| Formula | Space group | Method | ΔH$_{f}$ [eV atom⁻¹] |
|---|---|---|---|
| trigonal Eu$_{3}$SnI$_{2}$ | P$\bar{3}$m1, trigonal | r2SCAN+rVV10 | -1.2 |
| hexagonal Zr$_{2}$Ti | P$\bar{6}$2m, hexagonal | r2SCAN | 0.1 |